With AM05, we obtain for the (10-10) surface of PdNiSn2 (P-3m1) (3.5 Å film) (remark: doubtful: it includes the strain energy of another functional's geometry) a surface energy of 1.20 J/m². Calculations on the Zr3C(11-20) surface (R-3m) (slab thickness = 9.7 Å) with GAM (remark: doubtful: it includes the strain energy of another functional's geometry) yield a surface energy of 2.26 J/m². With MACE-MPA-0 (machine-learned potential), we obtain for the LaAg2Zn2(100) surface (I4/mmm) (slab thickness = 4.3 Å) a surface energy of 0.76 J/m². Calculations on the Ti2CuAl3(10-10) surface (P63/mmc) (slab thickness = 13.3 Å) with r²SCAN yield a surface energy of 1.83 J/m². Calculations on the (11-20) surface of Au3Ag (P-6m2) (5.7 Å film) with PET-OMat-S (machine-learned potential) yield a surface energy of 0.81 J/m². With PBEsol, we obtain for the (010) surface of Mg2Au3Cu (Cmmm) (6.7 Å film) a surface energy of 1.05 J/m². Calculations on the (010) surface of ScAu8Ga2 (P-1) (9.8 Å film) with r²SCAN (remark: doubtful: it includes the strain energy of another functional's geometry) yield a surface energy of 0.85 J/m². Calculations on the PbFCl-type BaFI(100) surface (slab thickness = 11.5 Å) with PBEsol yield a surface energy of 0.37 J/m². With HSE06, we obtain for the (110) surface of VWGe4 (P4/mmm) (9.3 Å film) (remark: doubtful: it includes the strain energy of another functional's geometry) a surface energy of 1.67 J/m². With HSE06, we obtain for the WPt12(001) surface (Im-3) (slab thickness = 7.4 Å) (remark: doubtful: it includes the strain energy of another functional's geometry) a surface energy of 1.83 J/m². With r2SCAN+SOC, we obtain for the Ti2NbRu6Al3(10-10) surface (P-3m1) (slab thickness = 7.4 Å) a surface energy of 2.88 J/m². Calculations on the NaZrS2(11-20) surface (R-3m) (slab thickness = 7.2 Å) with HSE06 (remark: doubtful: it includes the strain energy of another functional's geometry) yield a surface energy of 0.76 J/m². Calculations on the VCuAl(001) surface (P4/nmm) (slab thickness = 8.4 Å) with SCAN+rVV10 (remark: doubtful: it includes the strain energy of another functional's geometry) yield a surface energy of 1.99 J/m². Calculations on the Nb6CN2(10-10) surface (P-31m) (slab thickness = 9.2 Å) with r²SCAN yield a surface energy of 2.78 J/m². Calculations on the CaSnO3(10-11) surface (R-3) (slab thickness = 18.2 Å) with HSE06 yield a surface energy of 1.36 J/m². Calculations on the YAlSi(110) surface (I41md) (slab thickness = 7.2 Å) with PBEsol yield a surface energy of 1.28 J/m².